Simulation summary

r2SCAN predicts that Mg3MoP4 (space group Pmn21, no. 31) ([100] axis strained uniaxially by +0.5%) has a lowest optical phonon at the zone centre (negative if imaginary) of 63.14 cm⁻¹.
r2SCAN gives chalcopyrite AgGaSe2 (pressure: 1.5 GPa) a lowest optical phonon at the zone centre (negative if imaginary) of 18.31 cm⁻¹.
PBEsol gives CaSr2Sb2 (space group P-3m1, no. 164) a lowest optical phonon at the zone centre (negative if imaginary) of 69.58 cm⁻¹.
MACE-MPA-0 (machine-learned potential) gives ScPd2Zn3 (space group P4mm, no. 99) a lowest optical phonon at the zone centre (negative if imaginary) of 76.97 cm⁻¹.
PBEsol predicts that HfAgNiCu (space group Pmmm, no. 47) has a lowest optical phonon at the zone centre (negative if imaginary) of -50.28 cm⁻¹.
PET-OMAD-S (machine-learned potential) gives ordered ZrTa0.5Nb0.5O4F (space group P2, no. 3) ((001) in-plane biaxial strain of +1.5%) a lowest optical phonon at the zone centre (negative if imaginary) of 97.04 cm⁻¹.
r2SCAN predicts that CrPt3 (space group Pm-3m, no. 221) (lattice fixed to that of CrAu3) has a lowest optical phonon at the zone centre (negative if imaginary) of 79.18 cm⁻¹.
PBEsol gives LuZr2N3 (space group P-3m1, no. 164) a lowest optical phonon at the zone centre (negative if imaginary) of 122.8 cm⁻¹.